Simulation summary

AuSc3N [Imma, No. 74] by r2SCAN → free path beyond which half of the heat is carried at 300 K by the Boltzmann equation in r2SCAN 9.5 nm, share of the heat-carrying phonons' scattering that is by four-phonon collisions at 300 K by the Boltzmann equation in r2SCAN 12.0 %
Nb2Ti2SrO6 [P4/mmm, No. 123] by r2SCAN → free path beyond which half of the heat is carried at 300 K by the Boltzmann equation in r2SCAN 8.3 nm, share of the heat-carrying phonons' scattering that is by four-phonon collisions at 300 K by the Boltzmann equation in r2SCAN 15.8 %
Ga2SbP [R3m, No. 160] by r2SCAN → free path beyond which half of the heat is carried at 300 K by the Boltzmann equation in r2SCAN 204.1 nm, share of the heat-carrying phonons' scattering that is by four-phonon collisions at 300 K by the Boltzmann equation in r2SCAN 11.4 %
ZnSiBi2 [I-42d] by r2SCAN+rVV10 → free path beyond which half of the heat is carried at 300 K by the Boltzmann equation in r2SCAN 202.2 nm, share of the heat-carrying phonons' scattering that is by four-phonon collisions at 300 K by the Boltzmann equation in r2SCAN 30.4 %
Ca2Ge7O16 [P-4b2, No. 117] by r2SCAN → free path beyond which half of the heat is carried at 300 K by the Boltzmann equation in r2SCAN 11.3 nm, share of the heat-carrying phonons' scattering that is by four-phonon collisions at 300 K by the Boltzmann equation in r2SCAN 13.8 %
Ge3Te4 [R-3m, No. 166] by r2SCAN+rVV10 → free path beyond which half of the heat is carried at 300 K by the Boltzmann equation in r2SCAN 10.7 nm, share of the heat-carrying phonons' scattering that is by four-phonon collisions at 300 K by the Boltzmann equation in r2SCAN 9.4 %
Sc4Te5Se [C2/m, No. 12] by r2SCAN → free path beyond which half of the heat is carried at 300 K by the Boltzmann equation in r2SCAN 25.0 nm, share of the heat-carrying phonons' scattering that is by four-phonon collisions at 300 K by the Boltzmann equation in r2SCAN 7.0 %
Bi2Mn2Ca [P-3m1, No. 164] by r2SCAN → free path beyond which half of the heat is carried at 300 K by the Boltzmann equation in r2SCAN 32.3 nm, share of the heat-carrying phonons' scattering that is by four-phonon collisions at 300 K by the Boltzmann equation in r2SCAN 17.4 %
Zn2HgSe3 [Cc, No. 9] by r2SCAN+rVV10 → free path beyond which half of the heat is carried at 300 K by the Boltzmann equation in r2SCAN 26.0 nm, share of the heat-carrying phonons' scattering that is by four-phonon collisions at 300 K by the Boltzmann equation in r2SCAN 27.7 %
GaMg3N [Pm-3m, No. 221] by r2SCAN → free path beyond which half of the heat is carried at 300 K by the Boltzmann equation in r2SCAN 12.0 nm, share of the heat-carrying phonons' scattering that is by four-phonon collisions at 300 K by the Boltzmann equation in r2SCAN 13.6 %
MoSn2O6 [P4_2/mnm, No. 136] by r2SCAN → free path beyond which half of the heat is carried at 300 K by the Boltzmann equation in r2SCAN 36.5 nm, share of the heat-carrying phonons' scattering that is by four-phonon collisions at 300 K by the Boltzmann equation in r2SCAN 2.6 %
Y2SiTe [R-3m, No. 166] by r2SCAN → free path beyond which half of the heat is carried at 300 K by the Boltzmann equation in r2SCAN 42.8 nm, share of the heat-carrying phonons' scattering that is by four-phonon collisions at 300 K by the Boltzmann equation in r2SCAN 13.5 %